According to the study of a defect (r2SCAN, against HSE06's band edges), a sodium interstitial in Zn2K2O3 [P2_1/c, No. 14] has a defect's formation energy in mid-gap, under the growth that favours it of 0.81 eV and an interstitial's formation energy in mid-gap, from its element of 0.29 eV. According to the study of a defect (r2SCAN, against HSE06's band edges), a manganese interstitial in HgCu2SiTeS3 [Cm, No. 8] has a defect's formation energy in mid-gap, under the growth that favours it of 1.58 eV and an interstitial's formation energy in mid-gap, from its element of 0.21 eV. At the the study of a defect (r2SCAN, against HSE06's band edges) level, a nickel interstitial in chalcopyrite SnBeP2 shows a defect's formation energy in mid-gap, under the growth that favours it of 1.75 eV and an interstitial's formation energy in mid-gap, from its element of 1.18 eV. According to the study of a defect (r2SCAN, against HSE06's band edges), interstitial Al in Bi2Si2O7 [C2/m] has a defect's formation energy in mid-gap, under the growth that favours it of 1.68 eV and an interstitial's formation energy in mid-gap, from its element of -3.06 eV. According to the study of a defect (r2SCAN, against HSE06's band edges), vanadium replacing germanium in chalcopyrite magnesium germanium phosphide has a defect's formation energy in mid-gap, under the growth that favours it of 1.65 eV. At the the study of a defect (r2SCAN+rVV10, against HSE06's band edges) level, an iron interstitial in titanium disulfide [R-3m, No. 166] shows a defect's formation energy in mid-gap, under the growth that favours it of 0.71 eV and an interstitial's formation energy in mid-gap, from its element of -0.60 eV. At the the study of a defect (r2SCAN, against HSE06's band edges) level, a lithium interstitial in pyrochlore cadmium pyrotantalate shows a defect's formation energy in mid-gap, under the growth that favours it of -0.47 eV and an interstitial's formation energy in mid-gap, from its element of -2.69 eV. At the the study of a defect (r2SCAN+rVV10, against HSE06's band edges) level, a zinc interstitial in ordered Mg0.25Hg0.5Cd0.25S [I-42m, No. 121] shows a defect's formation energy in mid-gap, under the growth that favours it of 0.79 eV and an interstitial's formation energy in mid-gap, from its element of -0.68 eV. According to the study of a defect (r2SCAN+rVV10, against HSE06's band edges), bismuth replacing tellurium in magnesium telluride [F-43m, No. 216] has a defect's formation energy in mid-gap, under the growth that favours it of 1.12 eV. According to the study of a defect (r2SCAN+rVV10, against HSE06's band edges, with one trapped carrier's self-interaction removed), Na on Pb's site in PbPtBr6 [C2/c] has a defect's formation energy in mid-gap, under the growth that favours it of 0.66 eV. According to the study of a defect (r2SCAN, against HSE06's band edges), boron replacing indium in ZB indium phosphide has a defect's formation energy in mid-gap, under the growth that favours it of 2.09 eV. At the the study of a defect (r2SCAN, against HSE06's band edges) level, sodium replacing bismuth in Al5Bi3O12 [Ia-3d, No. 230] shows a defect's formation energy in mid-gap, under the growth that favours it of -1.31 eV and a defect's formation energy in mid-gap on its cheapest site, under the growth that favours it of -1.31 eV. At the the study of a defect (r2SCAN, against HSE06's band edges, with one trapped carrier's self-interaction removed) level, interstitial Zn in SnTa2O6 [C2/c] shows a defect's formation energy in mid-gap, under the growth that favours it of 1.39 eV and an interstitial's formation energy in mid-gap, from its element of 0.93 eV. According to the study of a defect (r2SCAN+rVV10, against HSE06's band edges), interstitial H in SrErAuTe3 [Cmcm] has a defect's formation energy in mid-gap, under the growth that favours it of 1.68 eV and a formation energy of interstitial H⁺ at the valence-band top of 1.38 eV. At the the study of a defect (r2SCAN, against HSE06's band edges) level, a carbon interstitial in Hf7SiO16 [P1, No. 1] shows a defect's formation energy in mid-gap, under the growth that favours it of 4.04 eV and an interstitial's formation energy in mid-gap, from its element of 4.04 eV. At the the study of a defect (r2SCAN, against HSE06's band edges) level, interstitial Br in CdZnSi2P4 [I-4] shows a defect's formation energy in mid-gap, under the growth that favours it of 4.04 eV and an interstitial's formation energy in mid-gap, from its element of 2.78 eV.